{"formula": "PdCo2Pt5Ni2", "sg": "P2/m", "case": "+2% uniaxial strain along [100], other dimensions held", "xc": "PBEsol+DMFT", "maximum long-time d-shell magnetic moment in the paramagnetic phase [μB]": 1.523, "highest instantaneous on-site magnetic moment of the d electrons [μB]": 1.902, "ratio of the quasiparticle effective mass to the band mass": 2.605}
{"formula": "Nb2PdSe6", "sg": "No. 12", "xc": "PBEsol+DMFT", "maximum long-time d-shell magnetic moment in the paramagnetic phase [μB]": 0.040, "highest instantaneous on-site magnetic moment of the d electrons [μB]": 1.673, "ratio of the quasiparticle effective mass to the band mass": 1.075}